Calculated properties

Calculations on an O atom (neighbours Ga at 1.83 Å (which has 4 O), Zn at 1.95 Å (4 O), Ga at 1.96 Å (3 O); 2.96 Å from the defect) at an O vacancy with one H 2.0 Å away (charge -1; as H on metal; the missing O was bonded to 1 In and 2 Ga; the metals nearest to the vacant site are Ga at 1.5 Å, In at 1.6 Å, Ga at 2.3 Å, Ga at 3.3 Å and Zn at 3.6 Å) in amorphous oxide with a metal composition of In:Ga:Zn = 1:4:1 with HSE06 ΔSCF on r²SCAN geometries (remark: not checked against measurements; a learned potential made the glass; metals trap two of the electrons, and in HSE06 such forms are almost never as stable as charge +1; without the cell's charged background, about 0.2 eV higher per unit of positive charge) yield a ΔE_B(O 1s) with respect to the pristine-film O average of 0.26 eV.
With r²SCAN+rVV10, we obtain for Na adatom on θ-TaN(0001) with 1 ML NH at the next N sites (remark: this method missed its lab check on metal adatoms; the program warned about an electronic state; the slab's magnetism may be an artefact; an idealized termination) an E_ad, free-atom reference (negative for exothermic adsorption) of -1.519 eV.
Calculations on a Fe atom occupying an Al lattice site (Fe_Al) in GaAl3P4 in P-43m, no. 215 (ordered alloy) with r2SCAN yield a d_NN(Fe–P) at q = 0 of 2.35 angstrom, a distance of the Fe atom from the lattice site, charge 0 of 0.00 angstrom, a d_NN(Fe–P) at q = -1 of 2.34 angstrom and a distance of the Fe atom from the lattice site, charge -1 of 0.00 angstrom.
With r2SCAN, we obtain for a Ga atom occupying an Al lattice site next to a Hf atom occupying an Al lattice site (Ga_Al–Hf_Al) in AlN (net charge -1 e) (remark: such values missed their lab check) an initial-state N 1s core-level binding energy shift relative to the pristine crystal for an atom 5.7 Å from the defect center of -0.61 eV.
Calculations on the reaction N2H4* → NH2NH* + H* on Ru(0001) precovered with 1.3 DMBD per nm² (1.59 nm² cell, dmbd: 2,3-dimethylbutadiene) with r²SCAN+rVV10//rev-vdW-DF2 (remark: the same calculation in rev-vdW-DF2 missed its lab check on clean surfaces' barriers; the clean surface's cell may differ in width) yield a change in transition-state energy from the clean surface, with both energies relative to the gas of 0.30 eV.
With HSE06, we obtain for a Ga atom occupying a Hf lattice site next to a W atom occupying a Hf lattice site (Ga_Hf–W_Hf) in HfZrO4 in Pc, no. 7 (polar orthorhombic phase, Hf and Zr in alternate (001) planes, charge -2, spin 3/2, about C1 symmetry, nucleus: O with 1 Hf at 2.03 Å and 2 Zr at 2.03 to 2.15 Å, 2.86 Å from the atom with the most spin) a smallest-magnitude principal value of the ¹⁷O hyperfine tensor of -7.65 MHz, a principal component of A(¹⁷O) with the second-largest magnitude of -7.66 MHz, a principal component of A(¹⁷O) with the largest absolute value of -10.4 MHz and an A_iso^core(¹⁷O) of 0.41 MHz.
Calculations on an O interstitial (O_i) in VC in Fm-3m, no. 225 (energetically most favorable site, O from gaseous O2 dislodges C and takes its place, 6 V and 1 C around O, host C moved off regular sites) with RPBE on rescaled r²SCAN geometries (remark: not checked against measurements; run without spin, though r2SCAN would give the crystal moments) yield a dissolution energy neglecting zero-point vibrations of 0.56 eV and a ZPE-corrected solution energy (ZPE from r2SCAN) of 0.57 eV.
With r²SCAN+rVV10, we obtain for the band of the antisymmetric deformation of CH3 bonded to C (mixed with the scissor of CH2 bonded to C and N; 4 modes per cell) at the reacting site after the step O-SiMe3* + SiH2(NEt2)2 → O-SiH2(NEt2)* + SiMe3(NEt2) (earlier: SiMe3(NMe2) binds at O-H and loses NMe2 as HNMe2) on α-cristobalite SiO2(101) with 4.9 single silanols per nm² (1.6 nm² cell) (remark: such values missed their lab check in r2SCAN+rVV10; the product may have lower forms) a harmonic wavenumber of the lowest mode in the band of 1476 1/cm, an ω_harm (highest mode of the band) of 1494 1/cm, a harmonic vibrational wavenumber for light polarised along the surface normal of 1483 1/cm and a harmonic vibrational frequency (E ∥ surface) of 1490 1/cm.
Calculations on Si2H6* → 2 SiH3* on acac-precovered Ir(211) (1.6 acac/nm²) (1.82 nm² cell, acac: acetylacetonate) with RPBE//rev-vdW-DF2 (remark: not checked against measurements; it may split as it lands; a bond is so stretched that an adsorbate may be little more than its pieces; the layer rearranges into a higher form than its reference, and a lower one may exist; an adsorbed state may be short-lived; the layer has a lower arrangement that the search missed) yield a reaction energy with each species adsorbed separately of -3.96 eV.
With r2SCAN, we obtain for an In atom (bonded to 6 O at 2.05 to 2.40 Å) in amorphous In-Ga-Zn oxide (In:Ga:Zn = 3:1:1) (defect-free, quenched sample 6) (remark: such values missed their lab check, which had only other elements; a learned potential made the glass) a ¹¹⁵In nuclear quadrupole coupling constant (C_Q) of -205 MHz and a quadrupolar asymmetry of 0.69.
Calculations on a polar Pca2_1 Hf0.5Zr0.5O2(001) slab between the O faces of two RuO2(100) electrodes shorted together (8 cation planes thick, ordered alloy, rutile RuO2 strained to fit the film, abrupt single-domain model, polarization counted from cubic fluorite, with 1/2 H added for each outermost cation at its top interface, at the bottom electrode) with spin-polarized r²SCAN+rVV10 on geometries relaxed without spin (remark: the same calculation in r2SCAN+rVV10 missed its lab check; an electrode reconstructed; sensitive to spin; includes any change in the interface's bonding) yield an n-type SBH difference between polarization states (away from minus toward the electrode) of 1.71 eV.
Calculations on the reaction Si-CH3 + HBr → Si-Br + CH4 of one molecule with one Si-CH3 bond in organosilicate glass (SiCOH) with CH3/Si = 1/3 (Si30C10O55H30 model) (attack on Si bonded to 3 O and 1 C, cleaving one typical 1.83 Å bond to C that carries 3 H and 1 Si, at 110°, 110° and 112° to that bond) with rev-vdW-DF2 on r²SCAN+rVV10 geometries (remark: the same calculation in r2SCAN+rVV10 missed its lab check on reaction energies; the glass is a bond-switching model) yield a reaction energy ΔE (from the isolated molecule and bare glass, byproduct released as gas, negative if favorable) of -0.86 eV.
With r2SCAN, we obtain for a Zn atom occupying a Ga lattice site next to a P vacancy (Zn_Ga–V_P) in GaP (ground-state configuration in each charge state) (remark: not checked against measurements) a lowest eigenvalue of the elastic dipole tensor in charge state -1, with the Fermi level at the VBM (positive for lattice expansion) of -14.3 eV, an intermediate principal component of the defect elastic dipole in charge state -1, Fermi energy at the valence-band maximum, positive for a defect that expands the host of -5.1 eV and a largest principal value of the elastic dipole tensor in charge state -1 with the Fermi level at the VBM (positive for lattice expansion) of -2.0 eV.
Calculations on a Li atom occupying a Ga lattice site next to a S atom occupying a N lattice site (Li_Ga–S_N) in GaN (charge +1, spin 1, about Cs symmetry, nucleus: N with 4 Ga at 1.94 to 1.96 Å, 3.0 Å from the atom with the most spin, mean of 2 alike) with r²SCAN on HSE06 geometries yield a C_Q(¹⁴N) of 0.24 MHz and an atomic spin population (Voronoi partitioning) of 0.050 electrons.
Calculations on a single Ta atom adsorbed at an A-type, square-microfaceted step of Pd(111) with RPBE (remark: the adatom is metastable, as it's lower once it enters or rearranges the surface; the slab's magnetism may be an artefact) yield a step attachment energy at the ascending step edge, relative to the terrace (negative if bound to the step) of -1.446 eV.
With DD-RSH-CAM, we obtain for interstitial Ni in cubic Y2O3 in Ia-3 (remark: a lower state may be missing; this method missed its lab check on levels) a ZPL (h⁺ capture at q = +1) of 5.06 eV, a relaxation energy for hole capture in charge state +1 of 2.03 eV, an emission peak energy for radiative hole capture in charge state +1 of 3.03 eV and an emission FWHM at 300 K for hole capture in charge state +1 of 0.85 eV.